DFT results

[r2SCAN] tricopper silicide (Pmmn): rms displacement along one axis at 298 K (Cu) = 0.086 Å, rms displacement along one axis at 298 K (Si) = 0.078 Å
[r2SCAN] YAuSnS3 (Pnma): rms displacement along one axis at 298 K (Y) = 0.101 Å, rms displacement along one axis at 298 K (Au) = 0.126 Å, rms displacement along one axis at 298 K (Sn) = 0.119 Å, rms displacement along one axis at 298 K (S) = 0.105 Å